First-principles data

compound & symmetry & theory & remark & hole mass (harmonic mean over directions) [m_e] \\
\hline
monoclinic Ca3Ge8MgO20 & Pm, monoclinic & r2SCAN meta-GGA & doubtful & 2.620 \\